We ran PBEsol+D3(BJ) on Mg2O8SiSnZn2 in Imm2, orthorhombic (remark: doubtful: it includes the strain energy of another functional's geometry) and found that its mixing enthalpy with respect to F-43m Mg4SnSiO8 and F-43m Zn4SnSiO8 is -4.360 meV atom⁻¹.